Computed values

Within r2SCAN+rVV10, an unsupported (001) nanosheet comprising 2 cationic layers of t-HfO2 (P42/nmc) (2 oxygen per 25 Å² of each face exchanged for 2 fluorine apiece, indices for lattice parameters 3.6, 3.6 and 5.2 Å) (remark: not checked against measurements; the film left that phase as it relaxed, and what it became depends on the search) is found to have a mean interplanar spacing of cation planes 1 and 2 over both film surfaces, indexed from each surface inwards of 2.698 Å.

Within r2SCAN+rVV10, a vacuum-separated Hf0.5Zr0.5O2 (001) slab containing 4 cation planes and constructed from the antipolar orthorhombic structure (space group Pbca) (Miller indices referred to a 10.0 × 5.2 × 5.1 Å cell, alternating Hf and Zr planes, clean surface) (remark: not checked against measurements) is found to have a mean interplanar spacing of cation planes 1 and 2 over both film surfaces, indexed from each surface inwards of 2.481 Å and a mean interplanar spacing of cation planes 2 and 3 over both film surfaces, indexed from each surface inwards of 2.538 Å.

an unsupported (101) nanosheet comprising 12 cationic layers of orthorhombic Pbcn-ZrO2 (clean slab, indexed to a 5.0 × 5.6 × 5.2 Å bulk cell) was studied in r2SCAN+rVV10 (remark: not checked against measurements; the Pbcn crystal isn't quite a minimum; the film left that phase as it relaxed, and what it became depends on the search), where its mean interplanar spacing of cation planes 1 and 2 over both film surfaces, indexed from each surface inwards equals 0.964 Å, its mean interplanar spacing of cation planes 2 and 3 over both film surfaces, indexed from each surface inwards equals 2.587 Å, its mean interplanar spacing of cation planes 3 and 4 over both film surfaces, indexed from each surface inwards equals 1.105 Å, its mean interplanar spacing of cation planes 4 and 5 over both film surfaces, indexed from each surface inwards equals 2.490 Å, its mean interplanar spacing of cation planes 5 and 6 over both film surfaces, indexed from each surface inwards equals 1.147 Å and its mean interplanar spacing of cation planes 6 and 7 over both film surfaces, indexed from each surface inwards equals 2.473 Å.